BrCdHO in #186 | GGA-PBEsol | calculated Eg^dir 1.551 eV
AgInO4Sn in #82 | HSE06 | calculated Eg^dir 2.054 eV | directional harmonic mean hole mass ⟨1/mh*⟩⁻¹ 3.823 m_e
Ag4Cs3KO4 in #1 | HSE06 | calculated Eg^dir 2.625 eV
Pb3Sb2S4Te2 in R-3m | optB88-vdW | calculated Eg^dir 0.265 eV
AuGaZr in #216, [001] axis strained uniaxially by -0.75% | rMGGAC | calculated Eg^dir 0.662 eV
LaSc2In2N5 in Imm2, on the lattice of YSc2In2N5 | BLYP | calculated Eg^dir 0.927 eV
Te in #148 | TASK | calculated Eg^dir 1.573 eV; vs experiment: Te (P3121): band gap = 0.34 eV (crystalline Te)
BrCaCl5MgTl2 in #1, at 1 gigapascals | DD-r²SCANH | calculated Eg^dir 5.695 eV